DFT results

MoS2 [Pa-3], at 2 GPa | r2SCAN (remark: doubtful: it includes the strain energy of another functional's geometry) | enthalpy relative to the 1T phase: 171.9 meV atom⁻¹